transition-state theory on optB88-vdW//r2SCAN+rVV10 run on amorphous SiO2 with 4.1×10¹⁴ OH/cm², MoCl5 adsorbed on a full inhibitor layer of pivalic acid (bound by tBuCOOH + OH* → C5H9O2* + H2O; 2.8 per nm²), less one molecule per cell,, surface cell area 1.45 nm² (remark: not checked against measurements; one patch of a glass that a learned potential made; the slab has a lower form; with estimated vibrations) finished: Arrhenius activation energy of molecular desorption at 400 °C = 1.18 eV, log10[k_des,mol (s⁻¹)] at 250 °C = 6.1, log10[k_des,mol (s⁻¹)] at 400 °C = 8.7, log10[k_des,mol (s⁻¹)] at 550 °C = 10.3
transition-state theory on r2SCAN+rVV10 run on clean Ru(0001), (cyclopentadienyl)tris(dimethylamido)hafnium adsorbed on a full inhibitor layer of benzaldehyde (bound by benzaldehyde → C7H5O* + ½ H2; 2.5 per nm²), less one molecule per cell,, surface cell area 1.57 nm² (remark: not checked against measurements; with estimated vibrations) finished: Arrhenius activation energy of molecular desorption at 250 °C = 1.09 eV, log10 of the pre-exponential for desorption of the adsorbed molecule without reaction, in s⁻¹, at 250 °C = 19.1, log10[k_des,mol (s⁻¹)] at 150 °C = 6.1, log10[k_des,mol (s⁻¹)] at 250 °C = 8.6, log10[k_des,mol (s⁻¹)] at 350 °C = 10.3
transition-state theory on optB88-vdW//r2SCAN+rVV10 run on amorphous Si3N4 with 4.3 NH2 and 4.3 NH per nm², tetraisopropoxohafnium adsorbed on a full inhibitor layer of acetylacetone (enol) (bound by Hacac + NH2* → C5H7O2* + NH3; 3.4 per nm²), less one molecule per cell,, 1.16 nm² cell (remark: not checked against measurements; crowded by its periodic images; one patch of a glass that a learned potential made; the slab has a lower form; with estimated vibrations) finished: Arrhenius activation energy of molecular desorption at 250 °C = 1.55 eV, log10[k_des,mol (s⁻¹)] at 150 °C = 4.7, log10[k_des,mol (s⁻¹)] at 250 °C = 8.2, log10[k_des,mol (s⁻¹)] at 350 °C = 10.6